DFT results

Q: What does rigid-ion Morse (force field) give for tetragonal O$_4$SiSn (I4$_1$md)?
A: The highest Γ-point phonon frequency of the simulation cell is 994.3 cm-1.

Q: What does PBEsol give for NaLiCl2 (P4/mmm)?
A: The highest Γ-point phonon frequency of the simulation cell is 249.4 cm-1 and the ΔE$_{mix}$ vs. Fm$\bar{3}$m NaCl and Fm$\bar{3}$m LiCl is 36.45 meV/atom.

Task: estimate the PET-OMAD-S (machine-learned potential) result for cubic NbV$_3$ (Fm$\bar{3}$m).
Answer: highest Γ-point phonon frequency of the simulation cell 262.9 cm-1 and ΔH$_{mix}$ from the Im$\bar{3}$m end members V and Nb 46.51 meV/atom

As measured, TiN (Fm-3m) has a Poisson's ratio of 0.25, a longitudinal speed of sound of 9.4 km/s (Brillouin scattering), a transverse speed of sound of 5.72 km/s (Brillouin scattering) and a Debye temperature of 636 K (B1, calorimetric, computed per mole of metal atoms only, low-temperature specific heat).
Q: What does PBEsol give for titanium(III) nitride (TiN)?
A: The highest Γ-point phonon frequency of the simulation cell is 559.7 cm-1, the polycrystalline Poisson's ratio ν (Hill average) is 0.241, the aggregate compressional wave velocity V$_P$ is 9.983 km s⁻¹, the speed of sound (shear waves, polycrystal) is 5.832 km s⁻¹ and the Debye temperature derived from elastic moduli is 915.5 K.